Simulation summary

| crystal | symmetry | system | functional | remark | result |
|---|---|---|---|---|---|
| adsorbate-free Ru(0001) | - | surface Ru atom (bonded to 9 Ru, and to N of the adsorbate; 0.1 Å above the adsorbate-free surface's top heavy atom; one of 2 alike) beside intact adsorbed Hf(NMe2)4, adsorbed at a surface density of 0.99 × 10¹⁴ per cm² | r2SCAN on r2SCAN+rVV10 geometries | - | ground-state Bader charge of Ru -0.02 e; Bader charge of Ru with the core hole (hole charge included) -0.27 e |
| reaction CH* → C* + H* on Ru/Si-terminated CsCl-type RuSi(110) | - | - | RPBE//rev-vdW-DF2 | not checked against measurements | reaction energy with each species adsorbed separately 0.61 eV |
| amorphous InZnO_x (In/Zn = 1/5) | - | O atom (bonded to 4 Zn; 3.68 Å from the defect) at interstitial H (charge -1; as H on metal; nearest metals Zn at 1.6 Å, In at 2.1 Å, Zn at 2.6 Å, Zn at 3.2 Å and Zn at 3.2 Å) | r²SCAN | not checked against measurements; a learned potential made the glass; usually not the lowest form at this charge; without the cell's charged background, about 0.2 eV higher per unit of positive charge; with the core hole its sign may differ | O 1s binding energy shift in the initial-state approximation, relative to the O mean in the pristine film 0.06 eV; initial-state oxygen 1s core-electron binding energy minus that of the same atom without the defect -0.06 eV |
| hexagonal cadmium sulfide | - | substitutional Si impurity at the S site, best-case growth conditions for incorporation, μ_Si = 0 eV and μ_S = -1.57 eV with the elemental standard states as zero | r2SCAN+rVV10 with HSE06 band edges | an unsure finite-size correction; not checked against measurements | formation energy at the VBM for charge state +4 -0.34 eV |
| clean Si-Co-Si trilayer-terminated CoSi2(111) | - | surface Si atom (bonded to 3 Co and 3 Si, and to N of the adsorbate; 0.1 Å below the adsorbate-free surface's top heavy atom) beside intact adsorbed N2H4, adsorbed at a surface density of 0.91 × 10¹⁴ per cm² | r2SCAN on r2SCAN+rVV10 geometries | - | ground-state Bader charge of Si 0.89 e; Bader charge of Si with the core hole (hole charge included) 0.00 e |
| an extra Zn atom in phosphosilicate glass with one P to eight Si | - | charge 0, mean over cells' lowest sites | PBEsol on r2SCAN geometries | not checked against measurements; the glass is a bond-switching model | solution energy relative to bulk Zn 1.23 eV; solution energy relative to an isolated Zn atom -0.35 eV |
| gas-phase reaction [TiI4]2 → 2 TiI4 | - | - | CCSD(T)//PBE0-D3(BJ) | not checked against measurements; the dimer is a loose pair | reaction enthalpy for dissociation at 298 K 24.2 kJ/mol |
| a-SiCN:H with 39 at.% H (modeled as Si36N22C28H54) | - | reaction Si-N + H2 → Si-H + H-N of one molecule with one Si-N bond, single representative site, Si-N length 1.73 Å, attacked Si coordination 2 N + 2 C, leaving N coordination 1 H + 2 Si, angles at N of 121 and 123 deg to the bond | rev-vdW-DF2 on r2SCAN+rVV10 geometries | barely checked against measurements; the glass is a bond-switching model; probably about 0.2 eV too low, to judge by coupled cluster on molecules | transition-state energy relative to the gas-phase molecule and pristine glass 2.17 eV; ΔE‡ relative to the molecule's lowest minimum beside the bond 2.20 eV |
| adsorbate-free W(110) | - | surface W atom (bonded to 10 W, and to Si and Cl of the adsorbate; 0.1 Å above the adsorbate-free surface's top heavy atom; one of 2 alike) beside reacted SiCl4 (split into ClSi (on W) and 3 × Cl (on W)), adsorbed at a surface density of 0.88 × 10¹⁴ per cm² | r2SCAN on r2SCAN+rVV10 geometries | other products may be lower | ground-state Bader charge of W 0.11 e; Bader charge of W with the core hole (hole charge included) -0.52 e |
| gas-phase ion-pair formation e⁻ + Ti(NMe2) → Ti⁺ + NMe2⁻ + e⁻ | - | - | r2SCAN-D4//ωB97X-D3(BJ) | not checked against measurements; a ground state's spin is unsure | thermodynamic threshold energy at 0 K 9.19 eV |
| amorphous phase of In-Ga-Zn-O with 3:2:1 cation stoichiometry | - | In atom (bonded to 5 O; to 4 O without the defect; 2.76 Å from the defect) at interstitial H (charge -1; as a hydroxyl; nearest metals Ga at 2.4 Å, In at 2.8 Å, In at 2.9 Å, In at 3.1 Å and Ga at 3.1 Å) | LAK on r2SCAN geometries | such values missed their lab check, which had only other elements; a learned potential made the glass; metals trap two of the electrons, and in HSE06 such forms are almost never as stable as charge +1; includes a lasting rearrangement of the glass; the sign means little, as η is near 1 | ¹¹⁵In NMR quadrupolar coupling parameter C_Q 207 MHz |
| amorphous In-Ga-Zn oxide (In:Ga:Zn = 4:2:3) | - | O atom (bonded to 2 In, 1 Ga and 1 Zn; 2.85 Å from the defect) at an O vacancy holding one H (charge +1; as H on metal; the missing O was bonded to 1 In, 1 Ga and 2 Zn; nearest metals Ga at 1.7 Å, Zn at 2.1 Å, In at 2.5 Å, Zn at 2.8 Å and Zn at 3.5 Å) | r²SCAN | not checked against measurements; a learned potential made the glass; without the cell's charged background, about 0.2 eV higher per unit of positive charge; with the core hole its sign may differ | O 1s binding energy shift in the initial-state approximation, relative to the O mean in the pristine film 0.29 eV; initial-state oxygen 1s core-electron binding energy minus that of the same atom without the defect 0.10 eV |
| polar orthorhombic (space group No. 29) ZrO2 co-substituted with La (3.12% of cation sites) and Gd (3.12% of cation sites) plus compensating O-site vacancies (1.56% of O sites) | - | zero stress, one Zr30LaGdO63 SQS supercell, coherent switching, oxygen moving across the cation planes, Pbcm pathway | GGA-PBEsol | the same calculation in r2SCAN+rVV10 missed its lab check; real films switch at far lower fields | homogeneous-switching coercive field from the path's steepest slope, forward 14.7 MV/cm; ideal coercive field from the steepest point of the switching energy profile, backward 14.9 MV/cm |
| quartz (silica) | P3_221 | H–Al complex (H_i–Al_Si), charge -1, spin 1/2, about C1 symmetry, nucleus: O with 1 Si at 1.57 Å and 1 Al at 1.73 Å, 2.24 Å from the atom with the most spin | HSE | this charge is never the stable one | oxygen-17 hyperfine interaction tensor eigenvalue closest to zero -39.0 MHz; intermediate-magnitude principal value of the ¹⁷O hyperfine tensor -39.2 MHz; ¹⁷O HFC principal value Aii (greatest in magnitude) -56.1 MHz; core-polarization contribution to the ¹⁷O isotropic hyperfine coupling constant 3.69 MHz |
| Pca2₁ Hf0.5Zr0.5O2 with 12.5% Al on cation sites and 6.25% F on anion sites | - | fully relaxed, single Hf14Zr14Al4O60F4 SQS | r2SCAN+rVV10 | a more distorted form of the stress-free polar phase is lower | cell volume normalized per cation site 33.22 Å3; avg. polar displacement of anions vs. ideal fluorite lattice sites 0.196 Å |
| gas-phase reaction GaH2I → GaH + HI | - | - | PBE0-D3(BJ) | not checked against measurements; the saddle lies below the separated products | one-step activation enthalpy at 298 K 182.1 kJ/mol; entropy change from reactants to transition state at 298 K and 1 bar, one step 10 J/(mol K) |